Simulation summary

Crystal & Space group & Case & Functional & Remark & Result \\
\hline
monoclinic HfO$_{2}$ & No. 14 & $\mathrm{Pd_{i}}$ migration, path: the lowest for long-range travel within one plane, charge 0 & DFT-r2SCAN & a rival form or path lies close; not checked against measurements & activation energy for migration under hydrostatic strain, volume change -1.5% 2.706 eV; activation energy for migration under hydrostatic strain, volume change +1.5% 2.316 eV; migration energy at -2% biaxial strain in the (001) plane 2.710 eV; migration barrier E$_{m}$, uniaxially stressed along [100] to -1% strain 2.545 eV; migration barrier E$_{m}$, uniaxially stressed along [100] to +1% strain 2.474 eV \\
α-Al$_{2}$O$_{3}$ & No. 167 & $\mathrm{In_{i}}$ migration, path: the lowest for long-range travel, charge +3 & DFT-r2SCAN & a rival form or path lies close; not checked against measurements & activation energy for migration under hydrostatic strain, volume change -1.5% 3.684 eV; activation energy for migration under hydrostatic strain, volume change +1.5% 3.369 eV; migration energy at -2% biaxial strain in the (001) plane 2.980 eV; migration energy at +2% biaxial strain in the (001) plane 3.952 eV; diffusion barrier for the most favourable orientation under uniaxial [100] loading, strain -1% 3.433 eV; diffusion barrier for the most favourable orientation under uniaxial [100] loading, strain +1% 3.613 eV \\
4H-SiC & No. 186 & $\mathrm{Pt_{i}}$ migration, path: the lowest for long-range travel within one plane, charge +2 & DFT-r2SCAN & a rival form or path lies close; not checked against measurements & activation energy for migration under hydrostatic strain, volume change -1.5% 1.996 eV; activation energy for migration under hydrostatic strain, volume change +1.5% 2.003 eV; migration energy at -2% biaxial strain in the (001) plane 1.800 eV; migration energy at +2% biaxial strain in the (001) plane 2.114 eV; diffusion barrier for the most favourable orientation under uniaxial [100] loading, strain -1% 1.971 eV; diffusion barrier for the most favourable orientation under uniaxial [100] loading, strain +1% 2.028 eV \\